Calculations on Cd$_4$Pt$_2$Sr in P4$_2$/mnm, no. 136 (r2SCAN-relaxed structure) with r²SCAN + spin-orbit coupling yield a ⟨v$_F$⟩ of 8.26 ×10⁵ m/s. Calculations on an O atom (neighbours In at 2.14 Å (which has 5 O), Zn at 2.16 Å (4 O), In at 2.23 Å (5 O), In at 2.28 Å (5 O); 2.33 Å from the defect) at interstitial H (charge 0; as H on metal; nearest metals Zn at 1.7 Å, In at 2.6 Å, In at 2.8 Å, In at 3.0 Å and Ga at 3.2 Å) in amorphous InGaZnO4 of low density (4.75 g/cm³) with r²SCAN (remark: a learned potential made the glass; the structure isn't a minimum in HSE06; this form is never the stable one in HSE06) yield a site-projected s spin magnetisation (PAW sphere) of 0.004 electrons and an α minus β p-electron population in the atom's PAW sphere of 0.076 electrons. Calculations on a Zn atom (neighbours O at 1.94, 1.97, 2.09 and 2.49 Å; nearest metal In at 2.92 Å; 2.02 Å from the defect) at an O vacancy (charge +1; the missing O was bonded to 1 In, 1 Ga and 1 Zn; nearest metals Ga at 1.7 Å, Zn at 2.0 Å, In at 2.5 Å, Ga at 3.1 Å and In at 3.5 Å) in amorphous oxide with a metal composition of In:Ga:Zn = 1:3:2 with r²SCAN (remark: not checked against measurements; a learned potential made the glass; the isotropic part lacks core polarization; this form is never the stable one in HSE06) yield an a$_{iso}$(⁶⁷Zn) of 93.0 MHz, a principal ⁶⁷Zn HFCC (smallest in magnitude) of 84.0 MHz, a principal ⁶⁷Zn HFCC (middle in magnitude) of 87.0 MHz and a ⁶⁷Zn hyperfine principal value (largest in magnitude) of 107 MHz. With HSE06, we obtain for interstitial N in diamond cubic Si in Fd-3m a nearest-neighbour N–Si distance, charge state +1 of 1.70 Å, a nearest-neighbour N–Si distance, charge state 0 of 1.72 Å and a nearest-neighbour N–Si distance, charge state -1 of 1.65 Å. Calculations on the Mo deposition reaction MoF5(g) + 5/3 (CH3)2NNH2(g) → Mo(s) + 5/3 CH3NCH2(g) + 5/6 N2(g) + 5 HF(g) with RPBE//rev-vdW-DF2 (remark: this method missed its lab check, putting depositions too far uphill) yield a reaction energy (electronic) of 1.02 eV, a ΔG$_{rxn}$ (200 °C, each gas at 1 bar) of -2.50 eV, a ΔG$_{rxn}$ (300 °C, each gas at 1 bar) of -3.16 eV and a ΔG$_{rxn}$ (400 °C, each gas at 1 bar) of -3.83 eV. Calculations on F⁻ attack on a Si(NH$_2$)$_3$-NHBH$_2$ cluster representing SiBN with Si–N bond rupture in aqueous medium (with 3 extra explicit water molecules and 1 M etchant, via an associative route) with ωB97M-V/C-PCM//B3LYP-D4 (remark: this method missed its lab check) yield a G(reactant complex) − G(separated reactants) at 25 °C of 34.1 kJ/mol, a free energy of the Si–F bond-forming transition state TS1 relative to the isolated reactants at 25 °C of 69.7 kJ/mol, a Gibbs free energy change for forming the intermediate adduct from the separated reactants at 25 °C of 38.9 kJ/mol, a Gibbs free energy of TS2 (Si–N bond cleavage with H transfer) relative to the separated reactants at 25 °C of 120.9 kJ/mol and a Gibbs energy ΔG of the post-reactive complex relative to the reactants at infinite separation (25 °C) of -11.0 kJ/mol. Calculations on a C atom (bonded to 3 Si at 1.76 to 1.77 Å; 3.2 Å from the defect's centre; 1.5 Å into the 4H-SiC from the interface at the Si face (0001) of 4H-SiC) at a regular C-C bond with added H (charge -1; 0.5 Å into the 4H-SiC from the interface at the Si face (0001) of 4H-SiC) in a stack of model 4 of the polar SiO$_2$/4H-SiC interfaces with r²SCAN ΔSCF on HSE06 geometries (remark: atoms' shifts narrowly missed their lab check; one small model of the interface; the named bond stays whole, and another breaks) yield a C 1s BE shift (reference: mean peak position inside defect-free 4H-SiC) of -2.49 eV. With transition-state theory on ωB97M-V//PBE0-D3(BJ), we obtain for the gas-phase reaction GeH3(NEt2) → GeH2 + HNEt2 (remark: not checked against measurements) a log10 of the high-pressure-limit unimolecular rate constant k∞ in s⁻¹ at 200 °C of -10.7, a log10 of the high-pressure-limit unimolecular rate constant k∞ in s⁻¹ at 300 °C of -6.5 and a log10 of the high-pressure-limit unimolecular rate constant k∞ in s⁻¹ at 400 °C of -3.5. With PBEsol, we obtain for wurtzite GaN doped with 8.33% Lu on the cation sites ((0001) film, -2% biaxial strain, Ga$_{44}$Lu$_4$N$_{48}$ SQS cell, homogeneous polarization switching via the h-BN-like structure) (remark: not checked against measurements) a polarisation switching barrier of 579.8 meV per formula unit, an energy of the polarization-reversed state with respect to the starting state, for a fixed dopant arrangement of 0.0 meV per formula unit and a c-axis spontaneous polarization, half the polarization change on switching of 137.1 μC/cm². Calculations on tetragonal TiH$_2$ with optB88-vdW//rev-vdW-DF2 (remark: not checked against measurements) yield a Gibbs free energy of formation at 200 °C from solid Ti and H$_2$ gas at 1 bar (harmonic approximation) of -0.266 eV per atom, a Gibbs free energy of formation at 300 °C from solid Ti and H$_2$ gas at 1 bar (harmonic approximation) of -0.216 eV per atom and a Gibbs free energy of formation at 400 °C from solid Ti and H$_2$ gas at 1 bar (harmonic approximation) of -0.166 eV per atom. Calculations on the removal of one surface atom as NO(g) on initially bare cubic TaN(100), after replacing 2.6 N per nm² by O (0.77 nm² surface cell) with RPBE//r²SCAN+rVV10 (remark: not checked against measurements; a rebuilt layer, which a real surface needn't reach; an upper bound; r2SCAN+rVV10's magnetism here may be an artefact; the starting surface has a lower form) yield a removal energy at the easiest site found, with any ligands taken from the surface of 6.60 eV. Calculations on Ru(acac)3* → Ru(acac)2* + acac* on Ru(10$\bar{1}$1) (acac: acetylacetonate) with harmonic transition-state theory on RPBE//rev-vdW-DF2 yield a log₁₀(k_−1/s⁻¹), reverse step, per site with θ = 1 for each reacting adsorbate, T = 300 °C of 6.9 and a log10 of the reactive uptake coefficient per gas-surface collision at T = 300 °C of -5.8. With r²SCAN ΔSCF on r²SCAN+rVV10 geometries, we obtain for a Cl atom (bonded to 3 Rh of the surface) of the adsorbed product of the step AlCl3 → AlCl2* + Cl* on pristine Rh(111) (coverage = 1.01/nm2) (remark: not checked against measurements; the product may have lower forms) a chemical shift of the chlorine 2p3/2 binding energy relative to chlorine bonded to aluminum in AlCl$_3$ vapour, corrected by adding the work function of the adsorbate-free surface of -2.73 eV, a Cl 2p3/2 initial-state shift vs. Al-bound Cl in AlCl$_3$(g), adsorbate-free surface work function added of 0.98 eV and an electronic relaxation part of the work-function-corrected chlorine 2p3/2 XPS shift vs. Cl attached to Al in AlCl$_3$ vapour (Φ of the adsorbate-free surface added) of -3.71 eV. Calculations on a Ga atom (bonded to 4 O at 1.83 to 1.86 Å) in amorphous ternary oxide containing indium and gallium in a mole ratio of 3 to 1 (pristine, quenched model 3) with LAK on r²SCAN geometries (remark: such values missed their lab check; a learned potential made the glass) yield a C_Q (e²qQ/h) of ⁷¹Ga of -13.9 MHz. Calculations on Sn on C's site at the perfect 60° dislocation in C in Fd$\bar{3}$m, no. 227 (Burgers vector 1/2⟨110⟩, line along ⟨110⟩, glide plane (111), core structure: glide set, with a 5/7 ring and its core atoms paired along the line, one defect per 10.1 Å of line) with r²SCAN (remark: not checked against measurements) yield a charge transition level ε(0/-1) at the dislocation core, relative to the bulk VBM of 2.39 eV. With PBE0-D3(BJ)//ωB97X-D3(BJ), we obtain for the removal of OH from gaseous Cd(OH)$_2$ to leave Cd(OH) (remark: not checked against measurements) a bond dissociation energy (BDE) at 0 K of 3.35 eV.